[BLYP] Ni2SiO4 in Fd-3m: elastic stiffness c33 = 294 GPa, elastic stiffness c44 = 86.1 GPa, elastic stiffness c66 = 86.1 GPa [measured: C44 106 GPa (spinel, single crystal, 298 K)]
[r2SCAN+D4] titanite-type CaSi₂O₅: elastic stiffness c33 = 387 GPa, elastic stiffness c44 = 26.6 GPa, elastic stiffness c66 = 97.8 GPa
[optB86b-vdW] Mg3Al2Si3O12 in Ia-3d: elastic stiffness c33 = 285 GPa, elastic stiffness c44 = 87.5 GPa, elastic stiffness c66 = 87.5 GPa [measured: C44 90 GPa (pyrope, garnet, single crystal, 298 K)]
[revPBE] NZP-type RbTi₂(PO₄)₃: elastic stiffness c33 = 204 GPa, elastic stiffness c44 = 71.5 GPa, elastic stiffness c66 = 48.0 GPa
[LAK] Al in Fm-3m: elastic stiffness c33 = 153 GPa, elastic stiffness c44 = 51.1 GPa, elastic stiffness c66 = 51.1 GPa [measured: C44 28.5 GPa (fcc)]
[revPBE] monoclinic CuMnO₂: elastic stiffness c33 = 297 GPa, elastic stiffness c44 = 29.2 GPa, elastic stiffness c66 = 34.8 GPa
[r2SCANh] filled skutterudite PrRu₄P₁₂: elastic stiffness c33 = 329 GPa, elastic stiffness c44 = 119 GPa, elastic stiffness c66 = 119 GPa
[vdW-DF2] barium sulfate in Pnma, #62: elastic stiffness c33 = 103 GPa, elastic stiffness c44 = 5.8 GPa, elastic stiffness c66 = 22.5 GPa